First-principles data

We ran DFT (PBEsol) on tetragonal AgCuGeS4Zn (I-4, tetragonal) and found that its wavenumber of the lowest-lying optical phonon at the Brillouin zone centre (negative if imaginary) is 57.67 cm⁻¹.
We ran DFT (r2SCAN) on rhombohedral CoF6Ru (R-3, rhombohedral) (at 3 GPa) (remark: doubtful: the run may have ended in a false, metastable or unconverged electronic or spin state) and found that its wavenumber of the lowest-lying optical phonon at the Brillouin zone centre (negative if imaginary) is -936.4 cm⁻¹.
When tetragonal Li2MgO2Se2Sr2 (I4/mmm, tetragonal) is calculated with MACE-MPA-0+D3(BJ) (machine-learned potential), the wavenumber of the lowest-lying optical phonon at the Brillouin zone centre (negative if imaginary) is 93.14 cm⁻¹.
When cubic Ru2SiZr (Fm-3m, cubic) (at 3 GPa) is calculated with DFT (r2SCAN), the wavenumber of the lowest-lying optical phonon at the Brillouin zone centre (negative if imaginary) is 225.7 cm⁻¹, the direction-averaged lattice contribution to the thermal conductivity at 300 K is 17.59 W/m·K and the mean phonon thermal conductivity κph at 300 K, excluding phonon-isotope scattering is 20.07 W/m·K.
We ran PET-OMAD-S (machine-learned potential) on monoclinic Ag2CdGeSe2Te2 (C2, monoclinic) (+1.5% biaxial strain in the (100) plane, other dimensions held) and found that its wavenumber of the lowest-lying optical phonon at the Brillouin zone centre (negative if imaginary) is 33.53 cm⁻¹.
When trigonal Ga3InN3Sb (P3m1, trigonal) is calculated with PET-MAD-S 1.6 (machine-learned potential), the wavenumber of the lowest-lying optical phonon at the Brillouin zone centre (negative if imaginary) is 36.69 cm⁻¹.
We ran hybrid DFT (HSE06) on hexagonal Au3BaGa2 (P6/mmm, hexagonal) and found that its wavenumber of the lowest-lying optical phonon at the Brillouin zone centre (negative if imaginary) is 44.38 cm⁻¹.
We ran DFT (PBEsol) on trigonal C3HfSn2 (P3m1, trigonal) and found that its wavenumber of the lowest-lying optical phonon at the Brillouin zone centre (negative if imaginary) is 69.19 cm⁻¹, its mean high-frequency relative permittivity is 10.83 and its mean long-wavelength refractive index is 3.291.